Simulation summary

ωB97X-D3(BJ) gives the transition state of the gas-phase protolysis Rh(Me-amd)(CO)2 + PH3 → Rh(PH2)(CO)2 + HMe-amd (singlet path; HMe-amd: N,N'-dimethylacetamidine, Me-amd: N,N'-dimethylacetamidinate) a magnitude of the imaginary frequency of 832 cm-1 and a total Hirshfeld charge on the first reactant's atoms of -0.10 e. HSE06-D3(BJ)//r²SCAN+rVV10 predicts that the reaction SbH* → Sb* + H* (decomposition of an adsorbed fragment; the group's H moves to a surface Ge atom that is two bonds from its site) bridging the two atoms of one dimer (Ge and Ge) on otherwise clean Si(001)-2×1, with its top layer of Ge (2.36 nm² cell) (remark: its k-points omit Γ, so the gap may be too wide) has a theoretical gap of the thin slab with its surface states (before the step) of 1.04 eV, a highest occupied level of the slab (before the step, relative to vacuum) of -5.18 eV, a lowest unoccupied level of the slab (before the step, relative to vacuum) of -4.13 eV and a theoretical gap of the thin slab with its surface states (at the transition state) of 0.58 eV. DFT-r2SCAN gives S at an interstitial site (S_i) in MoN (Pnma) (alternative low-energy site, S kicks out a host N atom and occupies its site, coordinated by 6 Mo and 7 N, 0.08 Å from the nearest ideal N position, with host N displaced off-lattice) a vibrational energy ħω of S in the fixed host (lowest of three modes) of 52 meV, a vibrational energy ħω of S in the fixed host (middle of three modes) of 54 meV and a vibrational energy ħω of S in the fixed host (highest of three modes) of 57 meV. DFT-r2SCAN predicts that La-substituted polar orthorhombic HfO2 with La on 6.25% of cation sites and 1.56% of the O sites vacant to compensate it ((001)-oriented film, ε = 0% (biaxial), one Hf30La2O63 special quasirandom structure, monodomain, x1 along the long cell axis, x3 along P referenced to fluorite) (remark: not checked against measurements) has a piezoelectric constant d33,f of a clamped film (along its normal) of -3.63 pm/V. rev-vdW-DF2 predicts that an ordered monolayer of the carboxylic acid C11H5F17O2 (R-COOH → RCOO* + ½ H2, R = 1H,1H,2H,2H-perfluorodecyl) on clean Ti(0001) (2.25 molecules per square nanometre, with 1 in the computational cell) (remark: not checked against measurements; r2SCAN+rVV10's magnetism here may be an artefact; a carboxylate has bent over, and binds through its carbon too; without spin, though the layer may be magnetic) has a reaction energy per molecule (from the uncoated surface and the gas, negative if favourable) of -5.63 eV and a reaction energy per area (from the uncoated surface and the gas, negative if favourable) of -12.7 eV/nm². DFT-HSE06 predicts that K at an interstitial site (K_i) in normal spinel MgAl2O4 has a distance from the K atom to its nearest neighbour, O (charge +1) of 2.09 Å. HISS gives a nitrogen dangling bond with three Ga neighbours plus an added F atom, near the interface of an Al2SiO5 on GaN(0001) stack (at a depth of 1.2 Å in GaN, measured from interface 2 between its N face (000-1) and Al2SiO5) (remark: one site in one model; the site was built around H, so may be tight; a lower structure may be missing; the passivant doesn't stay bonded at the defect; the defect moves or rebonds away from this site; its depth differs with its charge; not checked against measurements) a binding energy (positive if bound) relative to a free F atom (charge -1 before and after) of 3.86 eV, a binding energy (positive if bound) relative to a free F atom (Fermi level at mid-gap of GaN) of 3.86 eV and a binding energy (positive if bound) relative to a free F atom (Fermi level at the CBM of GaN) of 5.55 eV. DFT-HSE06 predicts that a complex of N incorporated on the O sublattice and a Zn-on-Ga antisite (N_O–Zn_Ga) in InGaZnO4 (P2/m) (cation-ordered structure, O site coordinated by 2 Ga + 2 Zn, average distance 1.99 Å, total magnetic moment 2 μB for q = 0 and 1 μB for q = -1, metastable configuration for q = -1) (remark: one charge is never the lowest (negative U); the pair isn't bound at some charges; such barriers missed their lab check, and real ones can be far lower) has a classical capture barrier from the configuration-coordinate curves (electron capture at charge 0) of 0.21 eV, a Marcus capture barrier (electron capture at charge 0) of 0.30 eV, a classical capture barrier from the configuration-coordinate curves (hole capture at charge -1) of 0.14 eV and a Marcus capture barrier (hole capture at charge -1) of 0.08 eV. rev-vdW-DF2 gives IrCl3 adsorbed on Si-terminated IrSi(011) (axes b < a < c) precovered with 7.6 CH3 per nm² (simulation cell of 1.57 nm² in the surface plane) (remark: the layer rearranges into a higher form than its reference, and a lower one may exist; it may split as it lands) a net Bader charge on the adsorbate of -1.80 e, a work function change on adsorption of 0.79 eV and a highest harmonic wavenumber of the adsorbate of 300 cm-1. TASK predicts that molybdenum on the aluminum site near the interface of a-Al2O3 on a-InGa3Zn2O8 (z = 0.0 Å into a-InGa3Zn2O8 (z = 0 at interface 1), bonding neighbors: 5 O) (remark: one site in one model) has a transition level above valence band of amorphous InGa3Zn2O8 (+2/+1) of 1.62 eV. DFT-r2SCAN predicts that the 14 non-hydroxyl O atoms (those within 4 Å of the defect) at interstitial H (charge +1; as a hydroxyl; nearest metals Zn at 2.4 Å, Zn at 2.5 Å, Zn at 2.5 Å, In at 2.8 Å and Zn at 2.9 Å) in amorphous InZnO_x (In/Zn = 2/1) (remark: not checked against measurements; a learned potential made the glass; without the cell's charged background, about 0.2 eV higher per unit of positive charge) has a mean initial-state O 1s binding-energy shift (relative to the same atoms without the defect) of 0.11 eV. r²SCAN-D4//ωB97X-D3(BJ) predicts that the gas-phase proton-transfer reaction Nb(CH3)3Cl2 + HI → Nb(CH3)2Cl2I + CH4 (remark: the same calculation in ωB97M-V missed its lab check on activation energies) has an activation enthalpy at 298 K (from separated reactants, singlet path) of 21.4 kJ/mol. DFT-r2SCAN gives an In atom (bonded to 5 O; 4.00 Å from the defect) at interstitial H (charge -1; as H on metal; nearest metals Ga at 1.9 Å, Ga at 2.0 Å, In at 2.0 Å, Zn at 2.6 Å and In at 3.3 Å) in amorphous oxide with a metal composition of In:Ga:Zn = 2:3:1 (remark: such values missed their lab check, which had only other elements; a learned potential made the glass; usually not the lowest form at this charge) a quadrupole coupling C_Q of ¹¹⁵In of 108 MHz and a field-gradient asymmetry η of 0.49. r²SCAN+rVV10 gives a wurtzite-phase Al0.67Sc0.33N(0001) film with top and bottom VN(001) electrodes shorted together (8 cation monolayers, alloy ordered with zigzag chains of the minor cation, misfit taken up by straining the rocksalt VN, atomically abrupt interfaces, no domain walls, numbering starts at the interface with negative polarization charge) (remark: not checked against measurements) a density of states at the Fermi level in cation plane 1 of 0.020 per eV per cation, a density of states at the Fermi level in cation plane 2 of 0.0014 per eV per cation, a density of states at the Fermi level in cation plane 3 of 0.00017 per eV per cation, a density of states at the Fermi level in cation plane 4 of 3.9e-05 per eV per cation, a density of states at the Fermi level in cation plane 5 of 0.00012 per eV per cation and a density of states at the Fermi level in cation plane 6 of 0.00042 per eV per cation. r²SCAN+rVV10 gives a wurtzite AlN(0001) capacitor with Ru(0001) electrodes under short-circuit boundary conditions (8 cation planes thick, hcp Ru strained to fit the film, abrupt single-domain model, with 2/3 N added for each outermost cation at its top interface, polarized toward the top interface) (remark: not checked against measurements) an out-of-plane zero-field polarization of the structure in the film's middle (counted from the layered hexagonal structure) of 134.8 μC/cm², an electric displacement field in the film's middle of 134.6 μC/cm², an out-of-plane strain in the film's middle (relative to the bulk at the same in-plane lattice) of -0.1 % and a mean out-of-plane polar cation-anion offset in the bulk of 0.59 Å. DFT-HSE06 predicts that a complex of substitutional Ge and N at an interstitial site (Ge_Si–N_i) in Si (M_tot = 1 μ_B at q = 0, M_tot = 0 μ_B at q = -1, metastable state at q = 0) has a mass-weighted displacement ΔQ between the charge states (0/-1) of 2.17 amu^½ Å and a largest displacement of an atom between the charge states (0/-1) of 0.41 Å. PBEsol on r²SCAN+rVV10 geometries predicts that a free-standing (112) film of 8 cation layers cut from tetragonal (P42/nmc) HfO2 (indexed on a 3.6 × 3.6 × 5.2 Å cell, with 1 HF taken up on each face per 36 Å² cell) (remark: not checked against measurements; the bare film is only metastable; it may have no barrier to the lower form; only metastable) has an energy change from the bare film (per HF taken up, negative if favorable) of -2.934 eV. HSE06 on r²SCAN+rVV10 geometries predicts that wurtzite ZnS with Cd on 41.7% of the cation sites (stress-free, one quasi-random Zn28Cd20S48 cell, uniform polarization reversal through the layered hexagonal structure) (remark: not checked against measurements) has a switching barrier of 279.2 meV per formula unit. LAK on r²SCAN geometries gives cubic BN (F-43m) with Mg at 3.12% of the B positions and a dopant density of 2.7 × 10²¹ /cm³ (regularly spaced neutral dopants, constrained to the pristine r2SCAN cell, no SO coupling) (remark: not checked against measurements; its carriers are neither clearly free nor bound; the valence band edge is ill-defined) a shift on doping of the lowest level into which the valence band edge splits (minority spin) of -0.652 eV, a spectral weight of the lowest level into which the valence band edge splits (minority spin) of 28 %, a shift on doping of the second-lowest level into which the valence band edge splits (minority spin) of 0.359 eV and a spectral weight of the second-lowest level into which the valence band edge splits (minority spin) of 69 %. DFT-r2SCAN gives a Zn atom (neighbours O at 1.94, 1.95, 2.01, 2.35 and 2.41 Å; nearest metal Zn at 3.00 Å; 2.47 Å from the defect) at interstitial H (charge +1; as a hydroxyl; nearest metals Zn at 2.4 Å, Zn at 2.5 Å, Zn at 2.5 Å, In at 2.6 Å and Zn at 2.6 Å) in amorphous InZnO_x (In/Zn = 1/2) (remark: such values missed their lab check; a learned potential made the glass) a quadrupole coupling C_Q of ⁶⁷Zn of 38.9 MHz and a field-gradient asymmetry η of 0.27. PBEsol on rescaled r²SCAN geometries gives a free-standing [001] nanowire (d = 0.98 nm) of Ta2Si (I4/mcm) (24 atoms per unit cell, composition Ta16Si8) (remark: not checked against measurements; partly reconstructed from the ideal cut) an excess energy over the bulk crystal (0 K) of 1.258 eV/atom and an excess energy per nominal surface area (0 K) of 3.12 J/m². PBEsol ΔSCF on r²SCAN geometries predicts that a complex of Ca incorporated on the Al sublattice and H at an interstitial site (Ca_Al–H_i) in alpha-Al2O3 (R-3c) (charge 0, atom: O with 3 Al at 1.79 to 1.91 Å and 1 Ca at 2.07 Å, 2.1 Å from the defect) (remark: such values missed their lab check) has a core-level O 1s binding-energy shift (relative to the perfect crystal) of -0.70 eV. DFT-PBEsol predicts that w-ZnO:Cd with Cd at 8.33% of cation sites ((0001)-oriented film at +1% biaxial strain, single Zn44Cd4O48 special quasirandom structure) (remark: not checked against measurements; the gap is narrow, which makes responses unsure) has a longitudinal sound speed along c at open circuit of 5.94 km/s. RPBE gives W solute at the Σ3 (112)[1-10] STGB in fcc Cu (1 solute atom per 0.63 nm²) (remark: only its sign in r2SCAN was checked against measurements) a Rice-Wang change in the work of separation per solute atom (negative if embrittling) (solute at its most stable site on either fracture surface) of 0.07 eV.